Calculated properties

| Formula | Space group | System | Functional | Remark | Result |
|---|---|---|---|---|---|
| β-Si3N4 | P63/m | Ti on Si's site next to interstitial H, charge -2, spin 1/2, about Cs symmetry, nucleus: Ti with 1 H at 1.78 Å and 4 N at 1.93 to 2.07 Å, part of the defect and with the most spin | DD-PBE0 on HSE06 geometries | not checked against measurements | nuclear quadrupole coupling constant C$_{Q}$ of ⁴⁷Ti -51.6 MHz |
| Mn on the Co site at the Σ11 (113)[1$\bar{1}$0] symmetric tilt grain boundary of fluorite-structured CoSi$_{2}$ | - | 1.07 solute atoms per nm² | PBEsol | not checked against measurements | most-stable-site segregation energy, bulk CoSi$_{2}$ same-site reference, negative when bound -1.16 eV |
| HfO2 | Pca21 | C on O's site next to a vacancy of O, charge -1, spin 1/2, on the O site with 3 Hf at a mean 2.10 Å and the O site with 4 Hf at a mean 2.18 Å, about C1 symmetry, nucleus: O with 3 Hf at 2.05 to 2.17 Å, 3.74 Å from the atom with the most spin | HSE06 | this charge is never the stable one; the electron may be partly the host's own | atomic p spin population ρ$_{p}$ (PAW sphere) 0.011 electrons |
| As on the Si site at the (112)[1$\bar{1}$0] symmetric tilt grain boundary in C11b MoSi$_{2}$ | - | substituting for Si 2.8 Å from the boundary plane, one solute atom per 0.82 nm² | r2SCAN | not checked against measurements | segregation energy relative to a substitutional site in bulk MoSi$_{2}$ (negative = favorable segregation) -0.19 eV |
| NH$_{3}$ adsorbate layer on the Si termination of HfSi(210) (axis convention b < c < a) | - | 1.07 nm² cell | RPBE//rev-vdW-DF2 | not checked against measurements | coverage-averaged adsorption energy at 6.5/nm², per adsorbate, negative when stable -0.29 eV; coverage-averaged adsorption energy at 7.5/nm², per adsorbate, negative when stable -0.19 eV |
| cleavage of adsorbed SiCl$_{2}$I into adsorbed SiClI and one Cl adatom on the Si-terminated (021) face of TiSi$_{2}$ in the C49 structure (lattice constants ordered a < c < b) | - | - | harmonic transition-state theory on optB88-vdW//rev-vdW-DF2 | the same calculation in rev-vdW-DF2 missed its lab check on barriers; the surface itself rearranges; a bond is so stretched that an adsorbate may be little more than its pieces; the barrier may be far too high, as the path may not begin at the reactant's lowest pose | base-10 logarithm of the forward reaction rate constant in s⁻¹ at 200 °C 6.9; base-10 logarithm of the forward reaction rate constant in s⁻¹ at 300 °C 7.9; base-10 logarithm of the forward reaction rate constant in s⁻¹ at 400 °C 8.7 |
| RuAl | Pm$\bar{3}$m | N diffusing interstitially, under 1 bar of N2, as if the solution stayed dilute and no compound formed | r2SCAN + harmonic transition-state theory | not checked against measurements | log10 permeability in atoms/(m·s) at 100 °C -15.4; log10 permeability in atoms/(m·s) at 400 °C -0.4; log10 permeability in atoms/(m·s) at 800 °C 6.6 |
| porous organosilicate glass (SiCOH) with two methyl groups to three Si (modelled as Si27C18O45H54) | - | reaction Si-CH3 + H2O → Si-OH + CH4 of one molecule with one Si-CH3 bond, at one 1.84 Å bond picked for a low transition state, with the attacked Si bonded to 3 O and 1 C, and the leaving C to 3 H and 1 Si at angles of 110°, 111° and 111° to the bond, with the molecule beside it, before it reacts | r2SCAN+rVV10 | the glass is a bond-switching model | d(Si–C) between the attacked and leaving atoms 1.84 Å; Si···O separation of the attacked centre and the guest molecule's O 3.70 Å; interatomic distance between the reacting molecule's O and the migrating H 0.97 Å; distance d(C–H) between the leaving and transferred atoms 4.19 Å |
| hydroxylated m-ZrO$_{2}$($\bar{1}$11) slab with 4.5 bridge-bonded OH per nm² of surface | - | B atom (in B2H6; bonded to 3 H, and to O of the surface) of reacted B2H6 (rearranged), coverage 0.75 per nm² | r2SCAN ΔSCF on r2SCAN+rVV10 geometries | not checked against measurements; other products may be lower | B 1s core-level shift with respect to B bound to 4 H and another B in gaseous B$_{2}$H$_{6}$ -1.63 eV; initial-state B 1s CLS vs. B with 4 H and one B as nearest neighbors in B$_{2}$H$_{6}$ vapor 0.35 eV; B 1s BE shift due to final-state effects (ref. B bound to 4 H and B in B$_{2}$H$_{6}$ vapour) -1.98 eV |
| mixed H/Br-terminated Si(111), made from the one-H-per-top-Si-atom surface by replacing 5.2 H per nm² with Br | - | removal of one surface atom as SiBr2(g), 1.15 nm² cell | r2SCAN+rVV10 | not checked against measurements; an upper bound | energy required for removal at the least strongly held site found, any ligands being taken from the surface 6.11 eV |
| amorphous InGaZnO4 of low density (5.24 g/cm³) | - | O atom (neighbours In at 2.12 Å (which has 4 O), In at 2.15 Å (5 O), Zn at 2.15 Å (4 O); 2.22 Å from the defect) at an O vacancy (charge +2; the missing O was bonded to 1 In, 1 Ga and 1 Zn; nearest metals In at 1.8 Å, Zn at 2.1 Å, Ga at 2.5 Å, Zn at 2.8 Å and Zn at 3.1 Å) | HSE06 on r2SCAN geometries | such values missed their lab check; a learned potential made the glass; includes a lasting rearrangement of the glass; the sign means little, as η is near 1 | C_Q (e²qQ/h) of ¹⁷O -4.96 MHz; electric field gradient asymmetry parameter 0.91 |
| thermal ALD of IrAl on Al/Ir-terminated IrAl(110) from Ir(CH2CHCH2)(CO)3, then AlH3(N(CH3)3) | - | doses: 10 Pa for 2 s then 100 Pa for 10 s, with 5 s purges | a mean-field microkinetic model on r2SCAN+rVV10//rev-vdW-DF2 (worse than guessing on published processes) | this model missed its lab check; growth from the precursor alone may be false; the model has no sink for the precursor's carbon, so any that stays limits growth; the cycles deposit an excess of the co-reactant's metal, off the film's composition, with solid C favoured; the amount may depend on the film's assumed reach; the co-reactant alone keeps depositing its own metal | net Al GPC at 400 °C 48000 atoms/nm²; net Ir GPC at 400 °C 11 atoms/nm² |
| free-standing (011) slab of monoclinic (P21/c) Hf$_{0.5}$Zr$_{0.5}$O$_{2}$ with 8 cation layers | - | Hf and Zr in alternate planes, at +1.5% biaxial strain, bare | PBEsol on r2SCAN+rVV10 geometries | not checked against measurements | E$_{surf}$ (mean of both faces, relative to the equally strained crystal) 1.50 J m-2; total energy referenced to the zero-strain bulk monoclinic phase (space group P21/c) 467.9 meV per cation; energy of the bulk counterpart under the same strain above the strain-free bulk P21/c phase 15.0 meV per cation; absolute vacuum-level difference between the two surfaces 0.04 eV |
| the reaction HCOOH* + F* → HCOO* + HF* on Mo(110) precovered with 7.1 F per nm² | - | 1.12 nm² cell | optB88-vdW//rev-vdW-DF2 | the same calculation in rev-vdW-DF2 missed its lab check on clean surfaces' barriers; the layer rearranges into a higher form than its reference, and a lower one may exist | activation barrier with respect to the separately adsorbed reactants 0.42 eV; E$_{TS}$(covered) − E$_{TS}$(clean), both relative to the gas phase 0.74 eV |
| reaction Cu(cod)* + O* → Cu* + cyclo[CH(O)CH2CH2CHCHCH2CH2CH]* on Cu(111) | - | cod: 1,5-cyclooctadiene | RPBE//rev-vdW-DF2 | this method puts whole depositions too far uphill | ΔE$_{r}$ (each adsorbed species calculated separately) 0.95 eV |
| 1L-SnS (SnS-type) | - | at -2% strain along the zigzag axis with the other axis held, relaxed from a polar start | r2SCAN+rVV10 | not checked against measurements | valence band maximum at the Γ point with respect to the top-surface vacuum level -4.890 eV; conduction band minimum at 0.81 of the way along Γ–Y relative to the top vacuum level -3.138 eV |